First-principles data

We ran transition-state theory on PBEsol with r2SCAN+rVV10's prefactor on a single Mn adatom on Cu(110) under 1.5% of biaxial tension (remark: not checked against measurements) and found that its jump rate per path along the easiest diffusion direction at 25 °C is 5e+09 s⁻¹, its jump rate per path along the easiest diffusion direction at 100 °C is 1.6e+10 s⁻¹ and its jump rate per path along the easiest diffusion direction at 250 °C is 6.4e+10 s⁻¹. We ran transition-state theory on PBEsol on an isolated Ag adatom on Ti(0001) under 3% biaxial tensile strain (remark: not checked against measurements; only a scale, as the barrier is under 3 kT) and found that its jump rate per path along the easiest diffusion direction at 25 °C is 2e+11 s⁻¹, its jump rate per path along the easiest diffusion direction at 100 °C is 3.1e+11 s⁻¹, its jump rate per path along the easiest diffusion direction at 250 °C is 5e+11 s⁻¹ and its jump rate per path along the easiest diffusion direction at 400 °C is 6.4e+11 s⁻¹. When a single Co adatom on S-covered Pt(111) (θ_S = 0.25 ML) is calculated with transition-state theory on r2SCAN+rVV10 (remark: not checked against measurements; the added element's arrangement is assumed), the jump rate per path along the easiest diffusion direction at 25 °C is 1.9e+06 s⁻¹, the jump rate per path along the easiest diffusion direction at 100 °C is 3.5e+07 s⁻¹, the jump rate per path along the easiest diffusion direction at 250 °C is 9.4e+08 s⁻¹ and the jump rate per path along the easiest diffusion direction at 400 °C is 5.9e+09 s⁻¹. When a single Co adatom on Ru(0001) with W in a quarter of its top layer is calculated with transition-state theory on RPBE with r2SCAN+rVV10's prefactor (remark: not checked against measurements; the added element's arrangement is assumed), the jump rate per path along the easiest diffusion direction at 25 °C is 1.6e+08 s⁻¹, the jump rate per path along the easiest diffusion direction at 100 °C is 1.1e+09 s⁻¹, the jump rate per path along the easiest diffusion direction at 250 °C is 1e+10 s⁻¹ and the jump rate per path along the easiest diffusion direction at 400 °C is 3.5e+10 s⁻¹. We ran transition-state theory on RPBE with rev-vdW-DF2's prefactor on O/β-Mo₂N(001) (single adatom, clean surface) (remark: the same calculation in r2SCAN+rVV10 missed its lab check on barriers) and found that its jump rate per path along the easiest diffusion direction at 25 °C is 1.7e+07 s⁻¹, its jump rate per path along the easiest diffusion direction at 100 °C is 2.3e+08 s⁻¹, its jump rate per path along the easiest diffusion direction at 250 °C is 4.4e+09 s⁻¹ and its jump rate per path along the easiest diffusion direction at 400 °C is 2.3e+10 s⁻¹. We ran transition-state theory on r2SCAN+rVV10 on a single Na adatom on one-layer WS₂ (remark: this method missed its lab check on barriers) and found that its jump rate per path along the easiest diffusion direction at 25 °C is 1.2e+11 s⁻¹. When an isolated Al adatom on Ir(111) under 1.5% biaxial compressive strain is calculated with transition-state theory on PBEsol with r2SCAN+rVV10's prefactor (remark: not checked against measurements), the jump rate per path along the easiest diffusion direction at 25 °C is 1.5e+09 s⁻¹, the jump rate per path along the easiest diffusion direction at 100 °C is 7.3e+09 s⁻¹, the jump rate per path along the easiest diffusion direction at 250 °C is 4.6e+10 s⁻¹ and the jump rate per path along the easiest diffusion direction at 400 °C is 1.3e+11 s⁻¹. When an individual Na atom on the (100) surface of Al is calculated with transition-state theory on RPBE with r2SCAN+rVV10's prefactor (remark: the same calculation in r2SCAN+rVV10 missed its lab check on barriers; only a scale, as the barrier is under 3 kT), the jump rate per path along the easiest diffusion direction at 250 °C is 1.2e+11 s⁻¹ and the jump rate per path along the easiest diffusion direction at 400 °C is 2.4e+11 s⁻¹. When a single Zn adatom on bare TiC(100) is calculated with transition-state theory on r2SCAN+rVV10 (remark: this method missed its lab check on barriers; the prefactor is assumed, and may be tenfold off; only a scale, as the barrier is under 3 kT), the jump rate per path along the easiest diffusion direction at 25 °C is 5.1e+11 s⁻¹, the jump rate per path along the easiest diffusion direction at 100 °C is 1.1e+12 s⁻¹, the jump rate per path along the easiest diffusion direction at 250 °C is 2.6e+12 s⁻¹ and the jump rate per path along the easiest diffusion direction at 400 °C is 4.7e+12 s⁻¹. We ran transition-state theory on RPBE with r2SCAN+rVV10's prefactor on an individual Sb atom on the (0001) surface of Zn (remark: the same calculation in r2SCAN+rVV10 missed its lab check on barriers) and found that its jump rate per path along the easiest diffusion direction at 25 °C is 3.3e+09 s⁻¹, its jump rate per path along the easiest diffusion direction at 100 °C is 1.2e+10 s⁻¹ and its jump rate per path along the easiest diffusion direction at 250 °C is 5.3e+10 s⁻¹. We ran transition-state theory on RPBE on an isolated Ni adatom on Co(0001) under 1.5% biaxial tensile strain (remark: not checked against measurements) and found that its jump rate per path along the easiest diffusion direction at 25 °C is 7.5e+09 s⁻¹, its jump rate per path along the easiest diffusion direction at 100 °C is 2.4e+10 s⁻¹ and its jump rate per path along the easiest diffusion direction at 250 °C is 9.4e+10 s⁻¹. We ran transition-state theory on r2SCAN+rVV10 on a single Re adatom on bare NiSi(010), in the setting Pnma, whose b is the shortest axis (remark: this method missed its lab check on barriers; probably depends on the cell's size; the thin slab distorts; the surface is metastable, as it has a lower form) and found that its jump rate per path along the easiest diffusion direction at 25 °C is 8.5e-30 s⁻¹, its jump rate per path along the easiest diffusion direction at 100 °C is 2.2e-21 s⁻¹, its jump rate per path along the easiest diffusion direction at 250 °C is 8.7e-12 s⁻¹ and its jump rate per path along the easiest diffusion direction at 400 °C is 1.8e-06 s⁻¹.